Computed values

When rock-salt CdTe in Fm-3m is calculated with PBE, the density is 6.913 g/cm³, the mean distance to the nearest neighbour is 3.066 Å, the lattice constant a is 6.132 Å and the mean distance from the Cd site to its 6 nearest neighbours is 3.066 Å. In experiments on CdTe (F-43m), the density is 5.8 g/cm³ (approximate, rounded value).

We ran revTPSS on cadmium tin oxide (CdSn5O6) in Pm (pressurized to 2.5 GPa) and found that its density of states within about 0.4 eV of the Fermi level is 0.081 states/eV per atom.